Computed values

Q: What does MACE-MPA-0 (machine-learned potential) give for KBe2BO3F2 in R-3c (+4.5% shear strain between [11-20] and [0001])?
A: The elastic strain energy is 1.268 meV per atom and the shear component of the stress tensor is 0.720 GPa.

Q: What does GFN1-xTB (tight binding) give for Ru (+0.75% uniaxial strain parallel to [11-20])?
A: The elastic strain energy is 1.004 meV per atom and the σ (uniaxial, tension positive) is 2.624 GPa.